Computed values

According to DFT-r2SCAN, Sn substituting for Ga in YPt6Ga in P4/mmm (1 in 4) has a density of states within about 0.4 eV of the Fermi level of 0.561 states/eV per atom.
At the DFT-PBEsol level, a neutral Si vacancy in C1 Mo2 Si2 Sr1 in P4/mmm, tetragonal (24-atom supercell) shows a density of states within about 0.4 eV of the Fermi level of 0.495 states/eV per atom.
According to r2SCAN+rVV10, Zr substituting for La (15-fold site) in La3AlO in Cmcm (1 in 18) has a density of states within about 0.4 eV of the Fermi level of 0.768 states/eV per atom.
According to BLYP, neutral antisite Al on the Nb sublattice in Al1 Ir2 Nb1 Sr1 in I-4m2, tetragonal (25-atom supercell) has a density of states within about 0.4 eV of the Fermi level of 0.676 states/eV per atom.
At the DFT-HSE06 level, S on the O site (next to 2 Al and 1 Pt) in Al1 O4 Pt1 in I4_1md, tetragonal (1 of 16 replaced) shows a density of states within about 0.4 eV of the Fermi level of 0.292 states/eV per atom.
According to DFT-r2SCAN, Fe on the Ir site (site 3 of 3) in Ir3 Ni3 Zr2 in Pmmm, orthorhombic (8.33% Fe substitution) has a density of states within about 0.4 eV of the Fermi level of 0.554 states/eV per atom, a spin polarisation near the Fermi level of -21.59 %, a net spin moment of the cell of 8.578 μB and a largest spin moment on one atom of 2.796 μB.
At the DFT-r2SCAN level, neutral antisite Ni on the Cu sublattice in Cu3 Mg2 Ni1 in R-3m, rhombohedral (24-atom supercell) shows a density of states within about 0.4 eV of the Fermi level of 0.454 states/eV per atom.
At the optB88-vdW level, Mo1 S3 Se1 V1 in Pmm2, orthorhombic shows a density of states within about 0.4 eV of the Fermi level of 0.552 states/eV per atom.
At the DFT-HSE06 level, VTaC2 in C2/m shows a density of states within about 0.4 eV of the Fermi level of 0.332 states/eV per atom.
At the DFT-r2SCAN level, a neutral Si interstitial in ThSi2 in P6/mmm (24-atom cell) shows a density of states within about 0.4 eV of the Fermi level of 0.556 states/eV per atom.
At the DFT-r2SCAN level, N on the C site (site 1 of 3) in C3 Nb2 Ta4 in P3m1, trigonal (1 of 12 replaced) shows a density of states within about 0.4 eV of the Fermi level of 0.303 states/eV per atom.
According to DFT-PBEsol, S on the P site in Al3 In1 N3 P1 in P3m1, trigonal (1 of 4 replaced) has a density of states within about 0.4 eV of the Fermi level of 0.076 states/eV per atom.